crystal & space group & system & theory & remark & result \\
\hline
pristine copper (111) substrate & - & C atom (bonded to N and 3 C; one of 2 alike) of intact adsorbed SiH2(NHtBu)2, surface concentration Γ = 0.67 nm⁻² & r²SCAN ΔSCF on r²SCAN+rVV10 geometries & its lab check passed, but had no case like this; a charge-transfer final state, so the main line may lie higher & C 1s core-level binding energy (CLBE, Fermi-level reference, aligned to one measured peak) 286.35 eV \\
α-Al2O3 & No. 167 & Pt(Al) center, global-minimum configuration found for each charge state & r2SCAN & not checked against measurements & (0/+) CTL above the VBM 3.37 eV; shift per unit pressure of the (+1/0) defect level measured from the valence band edge, ET − EV 15 meV/GPa; pressure coefficient of the (+1/0) transition level relative to the conduction band, as depth below the CBM 35 meV/GPa \\
bixbyite In2O3 & Ia-3 & Tc on In's site, charge +1, spin 3/2, on the In site with 6 O at a mean 2.18 Å, about S6 symmetry, nucleus: O with 4 In at 2.12 to 2.24 Å, 4.01 Å from the atom with the most spin, mean of 6 alike & r²SCAN on HSE06 geometries & in a test radical the isotropic part was over 25% off the all-electron value & isotropic ¹⁷O hyperfine constant A_iso -0.46 MHz; ¹⁷O anisotropic HFCC A_aniso (A∥ = A_iso + 2A_aniso) -0.16 MHz \\
polar orthorhombic (Pca21) Hf0.5Zr0.5O2 with Ce on 12.5% of the cation sites & - & film orientation (001), biaxial strain -2%, one Hf14Zr14Ce4O64 SQS, switching path: uniform, polar ↔ spacer layer swap & LDA & not checked against measurements & polarization reversal barrier 25.6 meV per formula unit; energy difference between the reversed and initial states at fixed dopant positions 6.9 meV per formula unit; c-axis spontaneous polarization, half the polarization change on switching 53.0 μC/cm2 \\
InGaZnO4 in a low-density amorphous state at 4.75 g/cm³ & - & O atom (bonded to 3 In and 1 Zn; 3.91 Å from the defect) at an O vacancy (charge +2; the missing O was bonded to 1 In, 1 Ga and 2 Zn; nearest metals Zn at 1.9 Å, Ga at 2.2 Å, In at 2.6 Å, Zn at 2.7 Å and Zn at 3.0 Å) & r2SCAN & not checked against measurements; a learned potential made the glass; includes a lasting rearrangement of the glass; without the cell's charged background, about 0.2 eV higher per unit of positive charge; with the core hole its sign may differ & initial-state O 1s binding energy relative to the average for oxygen in the defect-free film 0.15 eV; initial-state O 1s core-level shift (CLS) from the same atom's binding energy in the pristine structure 0.15 eV \\
V_O near the a-Al2O3/1L-WSe2 interface & - & d = 4.8 Å from interface 1 into a-Al2O3, local coordination 3 × Al & HSE06+D3(BJ) & one site in one model; one charge is only metastable; includes a wider rearrangement of the stack; a lower structure may be missing; this method missed its lab check & energy separation from the monolayer WSe2 VBM up to the (+2/+1) transition level 1.82 eV; thermodynamic (+2/+1) charge-state transition level below the CB minimum of single-layer WSe2 -0.07 eV; (+2/+1) charge transition level above the a-Al2O3 VBM 4.15 eV; depth of the (+2/+1) defect level below the conduction band edge of amorphous Al2O3 1.29 eV \\
germanium–germanium bond cleavage of GeH(OH)2–GeH3 by acid hydrolysis with H3O⁺ in water, modelling germanium & - & 3 extra explicit H2O, [etchant] = 1 M, associative alternative to the lowest pathway found & LC-ωPBE-D3(BJ)/SMD//B3LYP-D4 & this method missed its lab check; probably too high, as the hydronium must stay beside the bond; ωB97M-V's barriers for Ge and SiGe are far above those from measured etch rates & Gibbs energy of activation at 25 °C taken as the largest increase from the reactants or any preceding minimum 210.0 kJ mol⁻¹ \\
zircon-type ZrSiO4 & - & H(i)-Vac(Zr) complex, charge -1, C1 symmetry, local vibrational mode: the 3rd highest of 3, in a phonon gap & PBEsol at r²SCAN's lattice & its lab check passed, but had no case like this; may lie within the host's longitudinal optical band & harm. freq. 702 cm^-1 \\